| Crystal | Space group | System | Theory | Remark | Result |
|---|---|---|---|---|---|
| CdMg3O8Sn2 | Imm2 | +1.5% shear strain between [010] and [100] | GGA-PBEsol | - | electron band mass 0.26 m0 |
| tetragonal BiFeO3 | - | - | HSE | - | calculated band gap 2.69 eV |
| TiTaO4 | P-4m2 | at 8 GPa | RPBE | - | near-Fermi-level density of states (DOS, window half-width ≈ 0.2 eV) 0.673 states/eV per atom; spin polarisation near the Fermi level 85.58 %; largest on-site spin moment 0.568 μ_B |
| Al4PAs2Sb | Cm | on the lattice of Ga4PAs2Sb | GFN1-xTB (tight binding) | - | lowest zone-centre optic mode frequency (negative when imaginary) 40.67 cm^-1 |
| Mn3Ni8Pt | C2/m | - | GGA-PBEsol | - | average distance from the Mn site to its 12 nearest neighbors 2.515 angstrom |
| AlB7N8 | Imm2 | at 8 GPa | DFT-LDA | doubtful | hole effective mass (harmonic mean over directions) 1.302 m0 |
| In2V2O3S3 | C2 | +1.6% biaxial strain in the (001) plane, other dimensions held | GGA-PBE | - | near-Fermi-level density of states (DOS, window half-width ≈ 0.2 eV) 0.416 states/eV per atom; spin polarisation near the Fermi level 85.40 %; largest on-site spin moment 1.397 μ_B; strain energy Es 5.254 meV/atom; average in-plane stress (σxx + σyy)/2 (tensile > 0) 3.005 GPa |
| GeO8Si3 | C2 | - | r²SCAN | - | calculated direct band gap 5.167 eV |